amorphous In-Ga oxide (In:Ga = 1:2), O atom (bonded to 3 Ga; 3.33 Å from the defect) at an O vacancy (charge +2; the missing O was bonded to 1 In and 2 Ga; nearest metals Ga at 2.0 Å, Ga at 2.1 Å, In at 2.2 Å, Ga at 3.3 Å and Ga at 3.5 Å)
functional: r2SCAN
remark: not checked against measurements; a learned potential made the glass; without the cell's charged background, about 0.2 eV higher per unit of positive charge; with the core hole its sign may differ
initial-state oxygen 1s core-electron binding energy minus its mean value in the film without defects: 0.18 eV
initial-state contribution to the O 1s binding energy shift, referenced to the same atom with no defect present: 0.17 eV

amorphous GaZnO_x (Ga/Zn = 1/2), O atom (neighbours Zn at 1.84 Å (which has 3 O), Zn at 1.98 Å (4 O), Zn at 2.00 Å (4 O), Zn at 2.02 Å (4 O); 3.3 Å from the defect) at an O vacancy (charge +2; the missing O was bonded to 4 Zn; nearest metals Zn at 2.4 Å, Zn at 2.5 Å, Zn at 2.7 Å, Zn at 2.8 Å and Zn at 3.2 Å)
functional: r2SCAN with half a core hole
remark: such values missed their lab check; a learned potential made the glass
O K-edge absorption onset shift relative to the same atom without the defect: -0.38 eV
O K-edge XAS spectral centroid relative to that of the same atom in the absence of the defect: 0.31 eV

hydroxylated monoclinic HfO2(-111), with 2.3 terminal OH and 2.3 bridging OH per nm², band of the Al-O stretch of O bonded to Al and two Hf (mixed with the skeletal bend at Hf bonded to six O; one mode per cell) at the reacting site after the step O-H* + AlEt3 → O-AlEt2* + C2H6, 1.3 nm² cell
functional: r2SCAN+rVV10
remark: not checked against measurements; the product may have lower forms
IR band intensity per simulation cell (electric field along the surface normal): 100 km/mol

V_O in amorphous In-Ga-Zn-O (In:Ga:Zn = 10:1:1 at. ratio), 177-atom model no. 7, E_F = E_CBM, chemical potential from ½O2
functional: HISS
remark: a learned potential made the glass; not checked against measurements
formation energy E^f[X^q] of the lowest-energy site, q = +2: 1.98 eV

bare GaN(10-10), C atom (bonded to O and 2 C) of intact adsorbed acetylacetone (enol), coverage 1.01 per nm²
functional: HSE06 ΔSCF on r2SCAN+rVV10 geometries
remark: not checked against measurements; at best metastable, as a reacted form is lower; less sure, as electrons probably drifted into a level that the hole pulls down
C 1s core-level shift relative to C bonded to O and 2 C in gas-phase Hacac (heavy-atom neighbors at 1.25, 1.43 and 1.50 Å): -0.96 eV

4H-SiC [P63mc], Nb on Si's site, 4H polytype, quasi-cubic (k) Si site, neutral, 1 unpaired electron
functional: r2SCAN
remark: rough, as its electronic state depends on the k-points
distance between Nb and its nearest C neighbour: 2.03 angstrom
interatomic distance r(Nb–C) to the 2nd through 3rd closest C atoms: 2.06 angstrom
4th shortest Nb–C interatomic distance: 2.12 angstrom

shorted metal-ferroelectric-metal structure of Pca2_1 Hf0.5Zr0.5O2(001) with Ti-terminated TiN(111) as top and bottom electrodes, 8 cation planes thick, ordered alloy, rock-salt TiN strained to fit the film, single domain, polarization counted from cubic fluorite, with Sn in place of all the outermost cations at its top interface, at the top electrode
functional: spin-polarized r2SCAN+rVV10 on geometries relaxed without spin
remark: the same calculation in r2SCAN+rVV10 missed its lab check; an interface reacted; includes any change in the interface's bonding
electron barrier change ΔΦ_n upon polarization switching (away from the electrode minus toward it): 0.82 eV

β-Ga2O3 [C2/m], Cd on Ga's site, octahedral Ga site, charge -1
functional: r2SCAN
distance between Cd and its nearest O neighbour: 2.15 angstrom
Cd–O stretching force constant for the nearest O atom: 7.7 eV/Å²
interatomic distance r(Cd–O) to the 2nd through 3rd closest O atoms: 2.19 angstrom
Cd–O stretching force constant for the 2nd to 3rd nearest O atoms: 6.3 eV/Å²
4th shortest Cd–O interatomic distance: 2.27 angstrom
Cd–O stretching force constant for the 4th nearest O atom: 4.4 eV/Å²

gaseous Ti(OMe)4(NHMe2), name: (dimethylamine)tetramethoxotitanium
functional: G0W0@ωB97X-D3(BJ)//ωB97X-D3(BJ)
remark: not checked against measurements
ionization energy of occupied level 7, counted from the highest, degenerate levels grouped: 13.4 eV
ionization energy of occupied level 8, counted from the highest, degenerate levels grouped: 14.1 eV
ionization energy of occupied level 9, counted from the highest, degenerate levels grouped: 14.2 eV
ionization energy of occupied level 10, counted from the highest, degenerate levels grouped: 14.3 eV
ionization energy of occupied level 11, counted from the highest, degenerate levels grouped: 14.4 eV
ionization energy of occupied level 12, counted from the highest, degenerate levels grouped: 14.5 eV

hexagonal IrAl3 [P63/mmc], Na3As-type, (0001)[-12-10] shear, other stress components relaxed
functional: r2SCAN
remark: not checked against measurements; in r2SCAN an instability sets in before the peak
engineering shear strain γ_m corresponding to the stress maximum: 28 %

freestanding Ga2O3 membrane with (100) faces and 6 cation layers, taken from the β polymorph (C2/m), indexed on a 12.2 × 3.0 × 5.8 Å cell, 2×1 cell, bare, 2 Mg for Ga and 1 O vacancy per 35 Å² cell, dopants in the second cation layer
functional: LDA on r2SCAN+rVV10 geometries
remark: the same calculation in r2SCAN+rVV10 missed its lab check
ΔE_seg from the slab center, negative if favorable: -0.102 eV per Mg

bond-breaking step HCOOH* → HCOO* + hydrogen adatom on molybdenum (110) with a preadsorbed CO density of 10.7 nm⁻², in-plane cell area 1.12 nm²
functional: harmonic transition-state theory on r2SCAN+rVV10//rev-vdW-DF2
remark: the same calculation in rev-vdW-DF2 missed its lab check on clean surfaces' barriers
log10 of the forward rate constant in s⁻¹ at 200 °C: 6.0
log10 of the forward rate constant in s⁻¹ at 300 °C: 7.3
log10 of the forward rate constant in s⁻¹ at 400 °C: 8.3
log10 of the reverse reaction rate per site in s⁻¹ at unit coverages and 300 °C: -1.9